DFT results

| formula | space group | system | functional | remark | result |
|---|---|---|---|---|---|
| YZrZn$_{2}$ | - | thin film exposing the (110) face, with a thickness of about 7 Å, orientation given in the ordered crystal's own axes | r²SCAN | - | calculated electronic band gap 0.00 eV |
| Cs$_{2}$SbSnH | P$\bar{1}$ | neutral copper interstitial defect (Cu$_{i}$), 30-site supercell, all Δμ = 0 relative to the elemental phases | HSE | doubtful: it includes the strain energy of another functional's geometry | formation energy E$_{f}$ 1.30 eV |